Task: estimate the rev-vdW-DF2//r²SCAN+rVV10 result for the reaction Si-H* + Hf(NEtMe)4 → Si-Hf(NEtMe)3* + HNEtMe (ligand exchange on a hydrogen-ended surface) on Si(111), with one H on each top Si atom (1.15 nm² cell) (remark: not checked against measurements).
Answer: adsorption energy before reaction (negative if bound) -0.72 eV, energy of the separated products relative to the separated reactants 0.02 eV, overall reaction energy at the best site found, separated reactants to separated products -0.32 eV, reaction energy excluding product desorption (separated reactants to adsorbed products) -0.25 eV and product desorption energy 0.28 eV